At the DFT-HSE06 level, Ca2Mn2O2SeS (Cm) shows a calculated band gap of 3.4 eV.
According to DFT-r2SCAN, LaCo2Al (R-3m) has a largest spin moment within a sphere of 1.68 μB.